* Σ5(210)[001] STGB in fcc Au: PBEsol + spin-orbit coupling + Landauer transport (remark: the same calculation in r2SCAN missed its lab check) specific resistance 0.316 fΩ m², mean electron reflection probability 22.0 %, Landauer conductance per area 0.6969 ×10¹⁵ S/m²
* MoSi2 (space group I4/mmm), free-standing 0.8 nm diameter [100] nanowire, 12 atoms per repeat, as Mo4Si8, 300 K, current along the wire: RPBE on rescaled r2SCAN geometries (remark: not checked against measurements) ballistic conductance 3.60 G₀, ballistic conductance per cross-sectional area 0.547 ×10¹⁵ S/m², ratio to the bulk's ballistic conductance per area 4.90, ratio to the bulk's conductivity (at the same constant relaxation time) 1.92
* a-Si₃N₄ surface bearing 4.3 NH₂ groups and 4.3 NH groups per nm², reaction N-[C3H7Cl2Si]* + HfCl4 → N-HfCl3* + [C3H7Cl2Si]Cl at a full inhibitor layer of trichloro(propyl)silane (bound by Si(nPr)Cl3 + H* → SiC3H7Cl2* + HCl; 2.6 per nm²), 1.16 nm² surface unit cell, gas-phase pressure of 10 Pa: transition-state theory on r2SCAN+rVV10 (remark: not checked against measurements; a higher saddle may lie on the way; its edge-sharing tetrahedra may be unusually reactive; one patch of a glass that a learned potential made; the slab has a lower form; with estimated vibrations) log10 of the net rate per site in s⁻¹, ignoring competing reactions (150 °C) -29.9, log10 of the net rate per site in s⁻¹, ignoring competing reactions (250 °C) -24.6, log10 of the net rate per site in s⁻¹, ignoring competing reactions (350 °C) -20.9
* O vacancy with added H near the amorphous HfO₂/amorphous InGaZn₄O₇ interface, distance from interface 1 into the amorphous InGaZn₄O₇: 2.7 Å: HISS (remark: one site in one model; includes a wider rearrangement of the stack; a lower structure may be missing; not checked against measurements) binding energy (positive if bound) relative to a free H atom (Fermi level at the CBM of amorphous InGaZn4O7) 2.61 eV
* breaking of the Si-C bond in a cluster model of SiC or SiCO, Si(OH)F₂-CH₂SiH₃, through acid hydrolysis with H₃O⁺ in water, 1 M etchant, 3 more waters treated explicitly, associative channel: LC-ωPBE-D3(BJ)/SMD//B3LYP-D4 (remark: this method missed its lab check; probably too high, as the hydronium must stay beside the bond) Gibbs energy barrier at 25 °C (largest rise from the reactants or any minimum reached first) 187.2 kJ/mol, log10 of the Eyring rate per bond in s⁻¹ (25 °C, 1 mol/L of etchant) -20.0
* amorphous In-Ga-Zn oxide (In:Ga:Zn = 1:3:2), O atom (bonded to 3 Ga; 3.68 Å from the defect) at an O vacancy holding one H (charge -1; as H on metal; the missing O was bonded to 2 Ga and 1 Zn; nearest metals Zn at 1.2 Å, Ga at 1.8 Å, Ga at 2.2 Å, Zn at 3.1 Å and Zn at 3.6 Å): LAK on r2SCAN geometries (remark: such values missed their lab check; a learned potential made the glass; metals trap two of the electrons, and in HSE06 such forms are almost never as stable as charge +1; includes a lasting rearrangement of the glass) quadrupole coupling C_Q of ¹⁷O 4.94 MHz
* a 5-atom Mo cluster on α-cristobalite SiO2(101) with 2.4 OSiMe3 and 2.4 OH per nm², lowest form found, unreacted with the surface: rev-vdW-DF2 (remark: the same calculation in r2SCAN+rVV10 missed its lab check; an atom lies within the surface; may include a change of the surface itself; rests on an intact structure that is metastable against reacting with the surface) binding energy per atom against isolated adatoms (positive if bound) 3.19 eV, energy to detach one atom as an isolated adatom 4.46 eV
* La,Ga-codoped polar orthorhombic (Pca2_1) ZrO₂ with La on 3.12% and Ga on 3.12% of the cation sites and compensating vacancies on 1.56% of the O sites, fully relaxed, one Zr₃₀LaGaO₆₃ SQS, uniform shift-across (SA) switching path through Pbcm, O passing through the cation planes: r2SCAN+rVV10 volume per cation site (at the transition state) 33.28 Å³, computed band gap (at the transition state) 4.0 eV
* cyclo[CH(SiCl₂)CHCHCHCH]* → cyclo[CH(SiCl)CHCHCHCH]* + Cl* on δ-Ni₂Si(100) with Ni termination, lattice axes ordered b < a < c: RPBE//rev-vdW-DF2 activation barrier from the adsorbed reactant 0.30 eV
* Mo(110), with half a layer of O in threefold hollows (2×1), surface Mo atom (bonded to H, O and 10 Mo, and to O of the adsorbate; 1.1 Å below the adsorbate-free surface's top heavy atom) beside reacted acetylacetone (enol) (split into C5H7O2 (on Mo) and H (on Mo)), coverage 0.89 per nm²: r2SCAN ΔSCF on r2SCAN+rVV10 geometries (remark: its lab check passed, but had no case like this; other products may be lower) core-level Mo 3d5/2 binding energy (from the Fermi level, calibrated to one measured line) 228.26 eV, core-level Mo 3d5/2 binding-energy shift (relative to the substrate's own line) 0.37 eV, initial-state part of the Mo 3d5/2 shift (relative to the substrate's own line) 0.52 eV, final-state (screening) part of the Mo 3d5/2 shift (relative to the substrate's own line) -0.15 eV
* the reaction SiClI3* → SiI3* + Cl* on Si-terminated tetragonal WSi2(112): harmonic transition-state theory on rev-vdW-DF2 (remark: this method missed its lab check on barriers) log10 of the backward rate constant in s⁻¹ (300 °C, per site at unit coverages) -0.8, log10 of the reaction probability per collision from the gas (300 °C) 0.0
* the gas-phase reaction MoO2Br2 + HOSiH2OSiH2OH → MoO2(OSiH2OSiH2OH)Br + HBr, second reactant: a molecular model of a pair of neighbouring silanols; surface modeled: silica: PBE0-D3(BJ)//ωB97X-D3(BJ) (remark: not checked against measurements; the new group bends back onto the metal, which a surface may not allow) reaction enthalpy at 298 K -3.0 kJ/mol